Simulation summary

| formula | symmetry | functional | remark | E_form [eV per atom] | expt. |
|---|---|---|---|---|---|
| Pt4AuZn3 | I4/mmm | SevenNet-l3i5 (machine-learned potential) | - | -0.4 | - |
| MgCdCu3Ga | P63mc | WC | - | -0.2 | - |
| barium manganese oxide BaMnO3 | P-3m1 | DFT-HSE06 | not the ground state; doubtful: it includes the strain energy of another functional's geometry | -2.2 | - |
| F2OPu2S | I222 | DFT-PBEsol | - | -2.9 | - |
| mercury sulfide HgS | P63/mmc | DFT-r2SCAN | doubtful: it includes the strain energy of another functional's geometry | 0.0 | HgS (cinnabar, P3121): formation enthalpy -13.9 kcal/mol (red form) |
| Ag2Cs2MgS4Zn | C222 | AM05 | doubtful: it includes the strain energy of another functional's geometry | -0.9 | - |
| Y3Pt2Ag3 intermetallic | P-62m | DFT-r2SCAN | - | -0.8 | - |
| HfKO6TiY | F-43m | DFT (LDA) | - | -3.4 | - |
| lutetium tantalum sulfide LuTaS4 | P2/m | HSE06+D3(BJ) | - | -1.6 | - |
| LaAu2CuGa2 | P-3m1 | PET-OMat-S (machine-learned potential) | - | -0.5 | - |
| Rb2CuBrCl2I | Amm2 | DFT-PBEsol | not the ground state | -1.3 | - |
| TiReS4 | P-3m1 | DFT (LDA) | doubtful: it includes the strain energy of another functional's geometry | -0.9 | - |